Simulation summary

Task: estimate the r2SCAN+rVV10 result for Y3Pt2In3 (#189).
Answer: bulk modulus 92 GPa

Q: What does r2SCAN+rVV10 give for Mn3Fe (112) (#71)?
A: The surface energy is 2.32 J/m².

Task: estimate the Meep, on r2SCAN result for Ti4Ga2CN (#164).
Answer: wire-grid extinction ratio at 365 nm 28.0 dB and wire-grid transmittance at 365 nm 65 %

Q: What does r2SCAN meta-GGA give for the (11-23) surface of Co2Si3 (P63/mmc) (no spin)?
A: The surface energy is 1.87 J/m².

Q: What does r2SCAN meta-GGA give for Be2SnSiAs4 (#82)?
A: The volume is 20.6 Å³ per atom.

Q: What does r2SCAN+U give for cubic BaFeO3?
A: The shear modulus is 95 GPa and the Young's modulus is 235 GPa.

Task: estimate the r2SCAN+rVV10 result for Ti4MnBi2 (110) (#140).
Answer: surface energy 1.03 J/m²

Task: estimate the HSE06 hybrid DFT result for KNaLaNbO5 (#129).
Answer: calculated band gap 5.09 eV

Task: estimate the r2SCAN+rVV10 result for Mn2In2O7 (Fd-3m).
Answer: volume 10.3 Å³ per atom

Task: estimate the r2SCAN meta-GGA result for the (11-23) surface of La2Mg2Al15 (R-3m).
Answer: surface energy 0.92 J/m²

Q: What does MPB, on r2SCAN with the gap of HSE06 give for GaSiO3 (#88)?
A: The least pitch of two waveguides at 532 nm is 1644 nm.

Q: What does Boltzmann equation in r2SCAN, with Sc's mass set to 118.7 give for calcite-type ScBO3 (temperature: 300, grain: 20, mass of: Sc, mass: 118.7)?
A: The mean lattice thermal conductivity at 300 K by the Boltzmann equation in r2SCAN, with one element's mass changed is 12.41 W/(m K), the lattice thermal conductivity in its best direction at 300 K by the Boltzmann equation in r2SCAN, with one element's mass changed is 13.03 W/(m K), the lattice thermal conductivity in its worst direction at 300 K by the Boltzmann equation in r2SCAN, with one element's mass changed is 12.10 W/(m K), the ratio of the best direction's lattice thermal conductivity to the worst's at 300 K by the Boltzmann equation in r2SCAN, with one element's mass changed is 1.08, the mean lattice thermal conductivity with one isotope of each element at 300 K by the Boltzmann equation in r2SCAN, with one element's mass changed is 12.67 W/(m K) and the mean width of the phonons, as a share of their frequency, at 300 K by the Boltzmann equation in r2SCAN, with one element's mass changed is 1.40 %.